| crystal | symmetry | functional | result |
|---|---|---|---|
| Pu2Cl8F | P-1 | r²SCAN+rVV10 | electrons per atom (filled shells, Pu 6d) 1.5; band centre from the valence band top (filled shells, Pu 6d) -2.73 eV; electrons per atom (filled shells, Pu 5f) 4.8; band centre from the valence band top (filled shells, Pu 5f) -1.23 eV; electrons per atom (filled shells, Cl 3p) 5.2; band centre from the valence band top (filled shells, Cl 3p) -1.75 eV |
| In2LaPtRh | P4/nmm, No. 129 | r2SCAN meta-GGA | energy of formation -0.79 eV per atom |
| HfRhRuTi | F-43m, No. 216 | r2SCAN meta-GGA | volume 15.8 Å³ per atom |
| CoGeNiO4 | Imma, No. 74 | r²SCAN+U | net moment 0.00 μB per atom |